Computed values

According to PBEsol + transition-state theory with r²SCAN vibrations, Pd(ads) on the MnP-type PdSi(011) surface (Si termination) (bulk-truncated surface, most stable termination) (remark: the same calculation in r2SCAN missed its lab check on pure metals' adatoms; this ideal face wouldn't be stable in equilibrium) has a log10 D_defect (cm²/s) at 300 °C, ∥ [100] of -9.1, a decimal logarithm of the thickness-weighted surface mass diffusivity δD in cm³/s at 100 °C, [100] direction, in the stoichiometric crystal of -37.0, a decimal logarithm of the thickness-weighted surface mass diffusivity δD in cm³/s at 300 °C, [100] direction, in the stoichiometric crystal of -27.3 and a decimal logarithm of the thickness-weighted surface mass diffusivity δD in cm³/s at 400 °C, [100] direction, in the stoichiometric crystal of -24.6. According to RPBE + transition-state theory with r²SCAN vibrations, substitutional Al on the Cu sublattice paired with a single Cu vacancy in orthorhombic AlCu3 (Pmmn, orthorhombic) (a < b setting) (remark: the same calculation in r2SCAN missed its lab check on diffusion in compounds; a lower path may exist) has a log10(D_defect,b / cm² s⁻¹) at 300 °C of -8.8. According to RPBE + transition-state theory with r²SCAN vibrations, a vacant Ni site in orthorhombic Al3Ni5 (Cmmm, orthorhombic) (a < b setting) (remark: the same calculation in r2SCAN missed its lab check on diffusion in compounds) has a base-10 logarithm of the a-axis defect diffusivity in cm²/s at 300 °C of -12.3. According to RPBE + transition-state theory with r²SCAN vibrations, the Ni adatom on the mixed Al/Ni-terminated NiAl(211) surface (CsCl structure) (ideal, unreconstructed surface) (remark: the same calculation in r2SCAN missed its lab check on pure metals' adatoms; its lowest form is Ni on Al's site plus Al adatom) has a log10[Dd (cm²/s)] across [01-1] at T = 300 °C of -7.6, a log10 of the surface mass-transport diffusivity δD (cm³/s) at 100 °C across [01-1], stoichiometric crystal of -26.1, a log10 of the surface mass-transport diffusivity δD (cm³/s) at 300 °C across [01-1], stoichiometric crystal of -20.4 and a log10 of the surface mass-transport diffusivity δD (cm³/s) at 400 °C across [01-1], stoichiometric crystal of -18.9. According to RPBE + transition-state theory with r²SCAN vibrations, the Al vacancy on Al-terminated C2/m CuAl(11-1) (top atoms shifted to the lowest form found in the cut's own cell, cell with β = 125°) (remark: the same calculation in r2SCAN missed its lab check on pure metals' adatoms; this form of the face wouldn't be stable in equilibrium; the path runs obliquely to this direction) has a log10 D_defect (cm²/s) at 300 °C, ∥ [1-10] of -9.4. According to RPBE + transition-state theory with r²SCAN vibrations, V_TiV_Si in orthorhombic titanium monosilicide (Pnma, orthorhombic) (remark: the same calculation in r2SCAN missed its lab check on diffusion in compounds) has a base-10 logarithm of the a-axis defect diffusivity in cm²/s at 300 °C of -16.3. At the RPBE + transition-state theory with r²SCAN vibrations level, interstitial Zr in tetragonal dizirconium silicide (I4/mcm, tetragonal) (remark: the same calculation in r2SCAN missed its lab check on diffusion in compounds; a lower path may exist) shows a base-10 logarithm of the point-defect diffusivity (cm²/s) at 300 °C for migration within the basal plane of -4.2. According to PBEsol + transition-state theory with r²SCAN vibrations, a vacant Ta site in hexagonal tantalum disilicide (P6_222, hexagonal) (remark: the same calculation in r2SCAN missed its lab check on diffusion in compounds; a lower path may exist) has a base-10 logarithm of the point-defect diffusivity (cm²/s) at 300 °C for migration within the basal plane of -44.8. According to RPBE + transition-state theory with r²SCAN vibrations, a vacant Zr site in orthorhombic zirconium monosilicide (Cmcm, orthorhombic) (remark: the same calculation in r2SCAN missed its lab check on diffusion in compounds; a lower path may exist) has a log10(D_defect,c / cm² s⁻¹) at 300 °C of -28.9. At the RPBE + transition-state theory with r²SCAN vibrations level, the Rh adatom on the Rh/Si-terminated (100) surface of B20 RhSi (bulk-truncated surface, most stable termination) (remark: the same calculation in r2SCAN missed its lab check on pure metals' adatoms; a lower path may exist) shows a log₁₀ defect diffusivity (cm²/s) at 300 °C along the faster of two perpendicular in-plane axes of -9.2, a stoichiometric-crystal log₁₀ of the surface mass-transport coefficient δD in cm³/s at 100 °C, along the easier of two perpendicular surface diffusion directions of -35.8, a stoichiometric-crystal log₁₀ of the surface mass-transport coefficient δD in cm³/s at 300 °C, along the easier of two perpendicular surface diffusion directions of -26.5 and a stoichiometric-crystal log₁₀ of the surface mass-transport coefficient δD in cm³/s at 400 °C, along the easier of two perpendicular surface diffusion directions of -24.0. According to RPBE + transition-state theory with r²SCAN vibrations, interstitial Al in orthorhombic TiAl2 (Cmmm, orthorhombic) (a < b setting) (remark: the same calculation in r2SCAN missed its lab check on diffusion in compounds; the barrier is too low for transition-state theory) has a log10(D_defect,c / cm² s⁻¹) at 300 °C of -3.1. According to RPBE + transition-state theory with r²SCAN vibrations, Re-Al divacancy in Re2Al (I4/mmm) (remark: the same calculation in r2SCAN missed its lab check on diffusion in compounds; a lower path may exist) has a base-10 logarithm of the point-defect diffusivity (cm²/s) at 300 °C for migration within the basal plane of -19.8. According to PBEsol + transition-state theory with r²SCAN vibrations, the Mo adatom on bcc Mo(110) (ideal cut) (remark: the same calculation in r2SCAN missed its lab check) has a log10 D_defect (cm²/s) at 300 °C, ∥ [001] of -8.1, a log₁₀ δD (surface mass transport, cm³/s, 100 °C, along [001]) of -35.4, a log₁₀ δD (surface mass transport, cm³/s, 300 °C, along [001]) of -26.6 and a log₁₀ δD (surface mass transport, cm³/s, 400 °C, along [001]) of -24.1. At the r²SCAN + transition-state theory with r²SCAN vibrations level, V vacancy in Al3V (I4/mmm) (D022 structure) (remark: this method missed its lab check on diffusion in compounds; uses lower magnetic states in which it wasn't relaxed) shows a base-10 logarithm of the point-defect diffusivity (cm²/s) at 300 °C for migration within the basal plane of -32.9. At the RPBE + transition-state theory with r²SCAN vibrations level, the Al adatom on the Al/Lu-terminated L1_2 Al3Lu(100) surface (bulk-truncated surface, most stable termination) (remark: the same calculation in r2SCAN missed its lab check on pure metals' adatoms) shows a log10 of the defect diffusion coefficient in cm²/s at 300 °C of -4.4, a log₁₀ δD (surface mass transport, cm³/s, 100 °C, stoichiometric) of -24.5, a log₁₀ δD (surface mass transport, cm³/s, 300 °C, stoichiometric) of -19.4 and a log₁₀ δD (surface mass transport, cm³/s, 400 °C, stoichiometric) of -18.0. According to r²SCAN + transition-state theory with r²SCAN vibrations, the Al adatom on the Al/Rh-terminated (110) surface of CsCl-type RhAl (ideal, unreconstructed surface) (remark: this method missed its lab check on pure metals' adatoms; uses lower magnetic states in which it wasn't relaxed) has a log10 D_defect (cm²/s) at 300 °C, ∥ [001] of -7.9, a decimal logarithm of the thickness-weighted surface mass diffusivity δD in cm³/s at 100 °C, [001] direction, in the stoichiometric crystal of -30.9, a decimal logarithm of the thickness-weighted surface mass diffusivity δD in cm³/s at 300 °C, [001] direction, in the stoichiometric crystal of -23.5 and a decimal logarithm of the thickness-weighted surface mass diffusivity δD in cm³/s at 400 °C, [001] direction, in the stoichiometric crystal of -21.4. At the r²SCAN + transition-state theory with r²SCAN vibrations level, interstitial Si in hexagonal niobium disilicide (P6_222, hexagonal) (remark: this method missed its lab check on diffusion in compounds) shows a base-10 logarithm of the point-defect diffusivity (cm²/s) at 300 °C for migration within the basal plane of -6.9. At the PBEsol + transition-state theory with r²SCAN vibrations level, Mo on Si's site paired with one Si vacancy in Mo5Si3 (I4/mcm) (remark: the same calculation in r2SCAN missed its lab check on diffusion in compounds) shows a log10(D_defect,c / cm² s⁻¹) at 300 °C of -35.0. According to PBEsol + transition-state theory with r²SCAN vibrations, interstitial Si in orthorhombic zirconium disilicide (Cmcm, orthorhombic) (remark: the same calculation in r2SCAN missed its lab check on diffusion in compounds) has a base-10 logarithm of the a-axis defect diffusivity in cm²/s at 300 °C of -9.8. At the RPBE + transition-state theory with r²SCAN vibrations level, the Ti vacancy on Si-terminated C49 TiSi2(021) (ideal, unreconstructed surface) (remark: the same calculation in r2SCAN missed its lab check on pure metals' adatoms; its lowest form is Si vacancy plus Ti vacancy plus Si adatom; a lower path may exist; another, rearranged cut of this plane is lower; this ideal face wouldn't be stable in equilibrium; an unusually large prefactor, for which the harmonic approximation is untested) shows a log10 D_defect (cm²/s) at 300 °C, ∥ [100] of -20.7, a decimal logarithm of the thickness-weighted surface mass diffusivity δD in cm³/s at 100 °C, [100] direction, in the stoichiometric crystal of -48.0, a decimal logarithm of the thickness-weighted surface mass diffusivity δD in cm³/s at 300 °C, [100] direction, in the stoichiometric crystal of -33.9 and a decimal logarithm of the thickness-weighted surface mass diffusivity δD in cm³/s at 400 °C, [100] direction, in the stoichiometric crystal of -30.0. According to RPBE + transition-state theory with r²SCAN vibrations, the Lu adatom on Al/Lu-terminated C15 Al2Lu(110) (ideal cut, lowest-energy termination) (remark: the same calculation in r2SCAN missed its lab check on pure metals' adatoms; its lowest form is Lu on Al's site plus Al adatom; this ideal face wouldn't be stable in equilibrium) has a log10 D_defect (cm²/s) at 300 °C, ∥ [-110] of -15.9, a decimal logarithm of the thickness-weighted surface mass diffusivity δD in cm³/s at 100 °C, [-110] direction, in the stoichiometric crystal of -35.7, a decimal logarithm of the thickness-weighted surface mass diffusivity δD in cm³/s at 300 °C, [-110] direction, in the stoichiometric crystal of -26.5 and a decimal logarithm of the thickness-weighted surface mass diffusivity δD in cm³/s at 400 °C, [-110] direction, in the stoichiometric crystal of -23.9. According to PBEsol + transition-state theory with r²SCAN vibrations, V_AlV_Hf in tetragonal HfAl3 (I4/mmm, tetragonal) (D0₂₂ phase) (remark: the same calculation in r2SCAN missed its lab check on diffusion in compounds; a lower path may exist) has a log10(D_defect,c / cm² s⁻¹) at 300 °C of -20.0. At the r²SCAN + transition-state theory with r²SCAN vibrations level, a vacant vanadium site in hexagonal vanadium disilicide (P6_222, hexagonal) (remark: this method missed its lab check on diffusion in compounds; a lower path may exist; uses lower magnetic states in which it wasn't relaxed) shows a log10(D_defect,c / cm² s⁻¹) at 300 °C of -41.9. According to PBEsol + transition-state theory with r²SCAN vibrations, the Al adatom on Al-terminated D023 Al3Zr(110) (bulk-truncated surface, most stable termination) (remark: the same calculation in r2SCAN missed its lab check on pure metals' adatoms) has a log10 D_defect (cm²/s) at 300 °C, ∥ [-110] of -8.2, a decimal logarithm of the thickness-weighted surface mass diffusivity δD in cm³/s at 100 °C, [-110] direction, in the stoichiometric crystal of -23.4, a decimal logarithm of the thickness-weighted surface mass diffusivity δD in cm³/s at 300 °C, [-110] direction, in the stoichiometric crystal of -18.3 and a decimal logarithm of the thickness-weighted surface mass diffusivity δD in cm³/s at 400 °C, [-110] direction, in the stoichiometric crystal of -16.8. At the RPBE + transition-state theory with r²SCAN vibrations level, the Ir adatom on fcc Ir(331) (ideal, unreconstructed surface) (remark: the same calculation in r2SCAN missed its lab check) shows a log10 D_defect (cm²/s) at 300 °C, ∥ [-110] of -12.1, a log₁₀ δD (surface mass transport, cm³/s, 100 °C, along [-110]) of -33.9, a log₁₀ δD (surface mass transport, cm³/s, 300 °C, along [-110]) of -25.7 and a log₁₀ δD (surface mass transport, cm³/s, 400 °C, along [-110]) of -23.4. At the PBEsol + transition-state theory with r²SCAN vibrations level, substitutional Al on the Ni sublattice paired with a single Ni vacancy in orthorhombic NiAl3 (Pnma, orthorhombic) (remark: the same calculation in r2SCAN missed its lab check on diffusion in compounds; a lower path may exist) shows a log10(D_defect,b / cm² s⁻¹) at 300 °C of -20.1. According to RPBE + transition-state theory with r²SCAN vibrations, the Rh adatom on Rh-terminated Pnma Rh2Si(100) (ideal cut, lowest-energy termination) (remark: the same calculation in r2SCAN missed its lab check on pure metals' adatoms; a lower path may exist) has a log10[Dd (cm²/s)] across [010] at T = 300 °C of -13.0, a log10 of the surface mass-transport diffusivity δD (cm³/s) at 100 °C across [010], stoichiometric crystal of -32.6, a log10 of the surface mass-transport diffusivity δD (cm³/s) at 300 °C across [010], stoichiometric crystal of -24.4 and a log10 of the surface mass-transport diffusivity δD (cm³/s) at 400 °C across [010], stoichiometric crystal of -22.1. At the r²SCAN + transition-state theory with r²SCAN vibrations level, Al vacancy in Al5W (P6322) (remark: this method missed its lab check on diffusion in compounds) shows a base-10 logarithm of the point-defect diffusivity (cm²/s) at 300 °C for migration within the basal plane of -7.7. According to RPBE + transition-state theory with r²SCAN vibrations, the Ni vacancy on Ni/Si-terminated δ-Ni2Si(101) (bulk-truncated surface, most stable termination) (remark: the same calculation in r2SCAN missed its lab check on pure metals' adatoms) has a log10 D_defect (cm²/s) at 300 °C, ∥ [010] of -8.2, a decimal logarithm of the thickness-weighted surface mass diffusivity δD in cm³/s at 100 °C, [010] direction, in the stoichiometric crystal of -24.4, a decimal logarithm of the thickness-weighted surface mass diffusivity δD in cm³/s at 300 °C, [010] direction, in the stoichiometric crystal of -19.3 and a decimal logarithm of the thickness-weighted surface mass diffusivity δD in cm³/s at 400 °C, [010] direction, in the stoichiometric crystal of -17.9. At the r²SCAN + transition-state theory with r²SCAN vibrations level, the Al adatom on the Al/Li-terminated L1_2 Al3Li(111) surface (lowest-energy surface reconstruction found within the (1×1) cell) (remark: this method missed its lab check on pure metals' adatoms; its lowest form is Al on Li's site plus Li adatom; this form of the face wouldn't be stable in equilibrium) shows a log10[Dd (cm²/s)] across [10-1] at T = 300 °C of -11.8, a log10 of the surface mass-transport diffusivity δD (cm³/s) at 100 °C across [10-1], stoichiometric crystal of -29.6, a log10 of the surface mass-transport diffusivity δD (cm³/s) at 300 °C across [10-1], stoichiometric crystal of -22.5 and a log10 of the surface mass-transport diffusivity δD (cm³/s) at 400 °C across [10-1], stoichiometric crystal of -20.6. At the PBEsol + transition-state theory with r²SCAN vibrations level, the Al vacancy on Al-terminated θ-CuAl2(211) (bulk-truncated surface, most stable termination) (remark: the same calculation in r2SCAN missed its lab check on pure metals' adatoms; this ideal face wouldn't be stable in equilibrium) shows a log10 D_defect (cm²/s) at 300 °C, ∥ [-111] of -5.6, a decimal logarithm of the thickness-weighted surface mass diffusivity δD in cm³/s at 100 °C, [-111] direction, in the stoichiometric crystal of -21.5, a decimal logarithm of the thickness-weighted surface mass diffusivity δD in cm³/s at 300 °C, [-111] direction, in the stoichiometric crystal of -17.3 and a decimal logarithm of the thickness-weighted surface mass diffusivity δD in cm³/s at 400 °C, [-111] direction, in the stoichiometric crystal of -16.1. According to r²SCAN + transition-state theory with r²SCAN vibrations, a vacant Al site in tetragonal tantalum trialuminide (I4/mmm, tetragonal) (D0₂₂ phase) (remark: this method missed its lab check on diffusion in compounds) has a log10(D_defect,c / cm² s⁻¹) at 300 °C of -13.2.